Calculated properties

orthorhombic ordered TaW₀.₅Mo₀.₅Al₆ (Pmmm), neutral missing Al atom (site 2 of 6), 32 atoms per supercell by PBEsol -> mean outward relaxation of the nearest neighbours around the defect -0.044 Å, maximum change in position of a host atom 0.086 Å
WRuIr2O8 (Cmmm), neutral O vacancy (next to 1 Ir, 1 Ru and 1 W), 24-atom cell by PBE -> mean outward relaxation of the nearest neighbours around the defect -0.153 Å, maximum change in position of a host atom 0.546 Å
trigonal ordered AlAs₀.₇₅Sb₀.₂₅ (P3m1), neutral missing Al atom (site 1 of 4), 32 atoms per supercell by PBEsol -> mean outward relaxation of the nearest neighbours around the defect -0.164 Å, maximum change in position of a host atom 0.177 Å
monoclinic BN₂Na₃ (P2₁/c), neutral missing Na atom (4-fold site), 24 atoms per supercell by r²SCAN -> mean outward relaxation of the nearest neighbours around the defect 0.148 Å, maximum change in position of a host atom 0.358 Å